Calculated properties

Cs4TiSnCl12 (space group P4/mmm) | PET-MAD-S 1.6 (machine-learned potential) | bulk modulus B0: 11 GPa
3R-tungsten disulphide (space group R3m) | GFN1-xTB (tight binding) (remark: doubtful: it relaxed to a cell whose proportions differ from the given one's by over 8%) | bulk modulus B0: 62 GPa; vs experiment: WS2 (P63/mmc): bulk modulus 61 GPa
lead magnesium selenide Pb6MgSe7 (space group R-3m) | MACE-MPA-0 (machine-learned potential) | bulk modulus B0: 46 GPa
HgCdSSe (space group P3m1) | Stillinger-Weber (force field) | bulk modulus B0: 59 GPa
indium gallium aluminum nitride In2GaAl3N6 (space group Cm) | PET-OMat-S (machine-learned potential) | bulk modulus B0: 159 GPa
Cd6S3SeTe2 (space group P3m1) | Stillinger-Weber (force field) | bulk modulus B0: 51 GPa
CuSbTe2 (copper antimony ditelluride) (space group Pnma) | PET-OMAD-S+D3(BJ) (machine-learned potential) | bulk modulus B0: 46 GPa
AlBAsSb (space group R3m) | PET-OMAD-S (machine-learned potential) | bulk modulus B0: 80 GPa
Au-Co-In-Sn compound AuCoIn2Sn6 (space group C2) | PET-OMat-S (machine-learned potential) | bulk modulus B0: 51 GPa
hcp aluminum (space group P63/mmc) | DFT-PBEsol | bulk modulus B0: 79 GPa; vs experiment: Al (Fm-3m): bulk modulus 75 GPa (pure, soft)
Pb3CGe2 (space group Cm) | PET-MAD-S 1.6 (machine-learned potential) | bulk modulus B0: 51 GPa
K3As (space group P63/mmc) | DFT-PBEsol | bulk modulus B0: 14 GPa
molybdenum vanadium carbide MoVC2 (space group R-3m) | PET-OMat-S (machine-learned potential) | bulk modulus B0: 288 GPa
KBa4Bi3O (space group I4/mcm) | DFT-PBE | bulk modulus B0: 23 GPa
Cu2InAlO4 (space group P2/m) | DFT-PBE | bulk modulus B0: 141 GPa
tungsten manganese boride WMnB8 (space group P2/m) | SevenNet-l3i5 (machine-learned potential) | bulk modulus B0: 244 GPa